First-principles data

| Compound | Symmetry | Case | Method | Remark | Result |
|---|---|---|---|---|---|
| Al$_2$CuRu | P4mm | - | MACE-MPA-0 (machine-learned potential) | without LO-TO splitting | ω$_{max}$(Γ) 348 cm⁻¹ |
| Ni$_4$WTi | C2/m | -1% (010) biaxial strain | PBE | - | average volume per atom 12.3 Å³ per atom |